Simulation summary

Crystal  System  Theory  Remark  Result
a free-standing (110) film of 8 cation layers cut from polar orthorhombic (Pca21) Hf0.5Zr0.5O2  polar axis c, Hf and Zr in alternate planes, with 5 H2O taken up on each face per 37 Å² cell  one-shot HSE06 on r²SCAN+rVV10 orbitals and geometries  not checked against measurements; some molecules are loosely bound and turn easily; sensitive to the arrangement of H; the k-mesh can miss a band edge  IP (average of both sides) 6.56 eV; electron affinity referenced to the mean vacuum level of the two surfaces 0.60 eV; calculated E_gap (counting any surface states) 6.0 eV
Pca2_1 HfO2 (001) slab in vacuum (2 cation layers)  polar axis c, with 1 × (OH⁻ added on the positive face and H⁺ added on the negative face) per 26 Å² cell  r²SCAN+rVV10  the same calculation in HSE06 missed its lab check; sensitive to the arrangement of H; the k-mesh can miss a band edge  depth of the bulk valence band maximum below the vacuum level of the positive polar face 7.04 eV; ionisation energy from the bulk band edge (polarisation's negative face) 6.72 eV
a free-standing (100) film of 6 cation layers cut from polar orthorhombic (Pca21) ZrO2  polar axis c, with 2 HF taken up on each face per 26 Å² cell  one-shot HSE06 on r²SCAN+rVV10 orbitals and geometries  this method missed its lab check; sensitive to the arrangement of H; the k-mesh can miss a band edge  ionization energy from the bulk VBM averaged over both surfaces 8.36 eV
a free-standing (001) film of 10 cation layers cut from rutile (P42/mnm) TiO2  bare  one-shot HSE06 on r²SCAN+rVV10 orbitals and geometries  not checked against measurements; the k-mesh can miss a band edge  IP (average of both sides) 6.97 eV